Computed values

At the PBEsol level, La2TiScO6 (P4/mmm, No. 123) shows a density of states within about 0.2 eV of the Fermi level of 0.396 states/eV per atom. At the PBEsol level, hcp elemental ruthenium (6 GPa) shows a density of states within about 0.2 eV of the Fermi level of 0.772 states/eV per atom, a mean Fermi velocity of 6.730 10⁵ m/s and a melting point of 2926 K. Experimentally, Ru (hexagonal, P63/mmc) at ambient pressure has a melting point of 2334 °C. According to r²SCAN, CoPt3Si4 (Pm, No. 6) (+1.5% equibiaxial strain in (001)) has a density of states within about 0.2 eV of the Fermi level of 0.256 states/eV per atom, an energy relative to the unstrained cell of 6.593 meV/atom and a mean in-plane stress, positive in tension of 4.856 GPa. According to LDA, LiZr2NiIn (Cmmm, No. 65) (+0.5% equibiaxial strain in (001)) has a density of states within about 0.2 eV of the Fermi level of 0.821 states/eV per atom, an energy relative to the unstrained cell of 0.234 meV/atom and a mean in-plane stress, positive in tension of 0.439 GPa. According to PBEsol, NbTiCo4 (F-43m) has a density of states within about 0.2 eV of the Fermi level of 1.499 states/eV per atom, a spin polarisation near the Fermi level of -1.30 % and a largest spin moment on one atom of 0.117 μB. At the PBEsol level, B1 yttrium(III) phosphide shows a density of states within about 0.2 eV of the Fermi level of 0.116 states/eV per atom. At the PBEsol level, MoP (Fm-3m) shows a density of states within about 0.2 eV of the Fermi level of 1.204 states/eV per atom, a mean Fermi velocity of 3.832 10⁵ m/s and an energy relative to the WC type structure of 693.1 meV/atom. According to PBEsol, BiTiO3 (R3m, No. 160) has a density of states within about 0.2 eV of the Fermi level of 0.652 states/eV per atom. At the PBE+D3(BJ) level, VMo2S3Se3 (P3m1) (on the lattice of NbMo2S3Se3) shows a density of states within about 0.2 eV of the Fermi level of 0.200 states/eV per atom, a spin polarisation near the Fermi level of -49.66 % and a largest spin moment on one atom of 0.700 μB. According to PBEsol, PdAg3Cu2Sn2 (Pm, No. 6) has a density of states within about 0.2 eV of the Fermi level of 0.310 states/eV per atom. At the SCAN level, gamma-Nb4N3 (I4/mmm, No. 139) (4 GPa) shows a density of states within about 0.2 eV of the Fermi level of 0.347 states/eV per atom. According to r²SCAN, WTaAg2 (Imm2) (at 3 GPa) has a density of states within about 0.2 eV of the Fermi level of 0.787 states/eV per atom and a mean Fermi velocity of 3.103 10⁵ m/s. According to LDA, La2AlInGeSi (Imm2, No. 44) (+1.5% [100] uniaxial strain) has a density of states within about 0.2 eV of the Fermi level of 0.225 states/eV per atom. At the SCAN level, LaAg2 (P6/mmm, No. 191) (in the LaZn2 lattice) shows a density of states within about 0.2 eV of the Fermi level of 0.657 states/eV per atom and a mean Fermi velocity of 5.154 10⁵ m/s. At the PBEsol level, CuZnO2 (P-4m2, No. 115) shows a density of states within about 0.2 eV of the Fermi level of 0.593 states/eV per atom. At the TPSS level, fcc elemental iron (remark: not the ground state) shows a density of states within about 0.2 eV of the Fermi level of 1.092 states/eV per atom, a mean Fermi velocity of 3.128 10⁵ m/s, a spin polarisation near the Fermi level of -54.67 % and a largest spin moment on one atom of 2.561 μB. As measured, it has an ordered moment of 0.7 μB (fcc, for Fe, metastable fcc phase). At the PBEsol level, a 2D slab of tungsten(IV) selenide (in the PtSe2 lattice) (remark: doubtful) shows a density of states within about 0.2 eV of the Fermi level of 0.433 states/eV per atom. According to PBE, NaHgSc2Te4 (P4/mmm, No. 123) has a density of states within about 0.2 eV of the Fermi level of 0.332 states/eV per atom, a shear modulus (Hill average) of 21.58 GPa, a Young's modulus (Hill average) of 56.49 GPa, an elastic constant C11 of 101.5 GPa, an elastic constant C12 of 24.40 GPa and an elastic constant C13 of 25.95 GPa. According to r²SCAN+rVV10, SnSSe (R3m, No. 160) (in the WSSe lattice) has a density of states within about 0.2 eV of the Fermi level of 0.505 states/eV per atom and a mean Fermi velocity of 5.896 10⁵ m/s. According to r²SCAN, ThCr2Si2-type SrPd2Sb2 (+1.5% equibiaxial strain in (001)) has a density of states within about 0.2 eV of the Fermi level of 0.356 states/eV per atom. According to PBE, indium monobismuthide (P4/nmm, No. 129) (-1.2% [001] uniaxial strain) (remark: doubtful) has a density of states within about 0.2 eV of the Fermi level of 0.305 states/eV per atom. At the AM05 level, Hf2IrNi (P4/mmm, No. 123) shows a density of states within about 0.2 eV of the Fermi level of 0.818 states/eV per atom and a mean Fermi velocity of 3.639 10⁵ m/s. According to PBE, TaV2N3 (I4/mmm, No. 139) has a density of states within about 0.2 eV of the Fermi level of 0.743 states/eV per atom. At the PBEsol level, ZrTiN2 (P4/mmm, No. 123) shows a density of states within about 0.2 eV of the Fermi level of 0.412 states/eV per atom, a mean Fermi velocity of 7.319 10⁵ m/s and an energy relative to the P-6m2 structure of -49.05 meV/atom.